First-principles data

- gaseous GaH2(AsH3), name: (arsine)dihydridogallium: binary-encounter-Bethe (BEB) theory on Hartree-Fock orbitals with an ωB97M-V threshold (remark: not checked against measurements) peak electron-impact TICS 9.38 Å², electron ionization (EI) cross-section peak energy 60 eV
- amorphous-phase InGaZnO4, O atom (of those within 4 Å) whose 1s level changes most at interstitial H (charge -1): HSE06 ΔSCF on r2SCAN geometries (remark: not checked against measurements; a learned potential made the glass; some sites aren't minima in HSE06; some sites include a lasting rearrangement of the glass; most sites probably have a lower form) O 1s XPS BE shift variability between sites (1 SD, n = 63) 0.47 eV
- insertion reaction HfF4 + SiH2 → Hf(SiH2F)F3 in the gas phase: ωB97X-D3(BJ) Hirshfeld charge of the hafnium atom in the product 0.90 e, Hirshfeld charge of the silicon atom in the product 0.24 e
- AbA-CaC stacking configuration of an R-type WS2-on-MoS2 bilayer, sites labeled bottom to top, uppercase for anions, layers strained to the same lattice parameter, carriers induced equally by top and bottom gates, Fermi-Dirac occupations at 300 K, frozen geometry: rev-vdW-DF2 (remark: not checked against measurements) electronic free energy vs. AbA BcB stacking (p = 3×10¹³ cm⁻²) -0.78 meV per unit cell, electronic free energy vs. AbA BcB stacking (p = 1×10¹³ cm⁻²) -0.91 meV per unit cell, electronic free energy vs. AbA BcB stacking (p = 0.3×10¹³ cm⁻²) -0.97 meV per unit cell, electronic free energy relative to AbA BcB stacking with no carriers -0.99 meV per unit cell, electronic free energy relative to AbA BcB stacking at an electron density of 0.3×10¹³ cm⁻² -0.85 meV per unit cell, electronic free energy relative to AbA BcB stacking at an electron density of 1×10¹³ cm⁻² -0.56 meV per unit cell
- cluster of 5 W atoms on the bare TiC(100) surface, minimum-energy configuration found, non-reacted with the surface: PBEsol (remark: the same calculation in r2SCAN+rVV10 missed its lab check) energy released per atom when isolated adatoms aggregate into the cluster (positive if exothermic) 1.26 eV, E_(N−1) + E1 − EN (adsorbed clusters and isolated adatom) 1.29 eV, energy per atom relative to the bulk metal 1.97 eV, Eb/n relative to isolated gas-phase atoms (positive = bound) 7.17 eV
- clean W(110) surface, reaction Hf(NMe2)4 → C8H23HfN4* + H* (by C-H scission; Hf(NMe2)4 = tetrakis(dimethylamido)hafnium) at a full inhibitor layer of HCOOH (bound by HCOOH → CHO2* + ½ H2; 7.4 per nm²), A = 1.48 nm², P = 10 Pa: transition-state theory on optB88-vdW//r2SCAN+rVV10 (remark: not checked against measurements; the inhibitors move aside, over an unknown barrier; with estimated vibrations) activation energy for reaction out of the adsorbed state from the Arrhenius equation at 250 °C 1.25 eV, log10 of the surface reaction rate constant relative to the adsorbed state, k in s⁻¹, T = 250 °C 1.1, log10 of the reverse rate constant in s⁻¹ at 250 °C 3.2, log10 of the probability of reaction per gas-surface collision at 250 °C -9.5
- C (space group Fd-3m), Mn on C's site, charge +1, 2 unpaired electrons, no free-carrier scattering, 1e20 defects/cm³: HSE06 (partly with r2SCAN force constants) + T-matrix and Boltzmann transport (remark: the same calculation in r2SCAN missed its lab check on dopants that give free carriers; leaves out scattering by the defect's spin or reorientation; from a small supercell, whose images affect the defect strongly) 300 K lattice thermal conductivity with phonon MFPs boundary-limited to 20 nm 64.0 W/(m K), 300 K lattice thermal conductivity with phonon MFPs boundary-limited to 100 nm 174 W/(m K), 300 K lattice thermal conductivity with phonon MFPs boundary-limited to 1000 nm 336 W/(m K)
- midpoint of the γ-line for 1/6[11-2] slip on (111) in a disordered fcc Cu0.75Pt0.25 solid solution, no solute enrichment or depletion: RPBE on r2SCAN geometries (remark: not checked against measurements) GSF energy 165 mJ/m²
- Rh3Se8 (space group R-3), r2SCAN structure: PBEsol + Boltzmann transport with a constant mean free path (remark: the same calculation in r2SCAN missed its lab check; so anisotropic that a polycrystal's value can lie far from the mean) 295 K ordinary Hall coeff. (low field, B along a, − for electrons, + for holes) -16.6 ×10⁻¹⁰ m³/C, ordinary part of the weak-field Hall coefficient at 295 K for H//c (RH < 0 if electron-like) -12.1 ×10⁻¹⁰ m³/C, orientationally averaged weak-field ordinary Hall coefficient at 295 K -15.1 ×10⁻¹⁰ m³/C
- tetragonal rutile O2Sn, hydrogen in an interstitial position, charge +1, Cs symmetry, local vibrational mode: the 3rd highest of 3, a bend or wag of H across its bond to O: RPBE at r2SCAN's lattice wave number within the harmonic approximation 914 cm-1
- BHBr2(a) → BBr2(a) + H(a) on the Mo(321) facet: rev-vdW-DF2 (remark: this method missed its lab check) activation energy (Ea) relative to the adsorbed reactant state 0.54 eV, Ea,app (from the gas-phase reactant) -2.31 eV
- gaseous TiCl3(NEt2)⁺, doublet, cation of: trichloro(diethylamido)titanium: ωB97X-D3(BJ) (remark: the ion is at best metastable) Ti partial atomic charge (Hirshfeld) 0.51 e, Hirshfeld charge on each Cl atom -0.03 e, diethylamido (NEt2) Hirshfeld group charge 0.57 e, spin population (Hirshfeld) of the titanium atom 0.02, Hirshfeld spin population per Cl atom 0.02, Hirshfeld spin population ρs(NEt₂) 0.93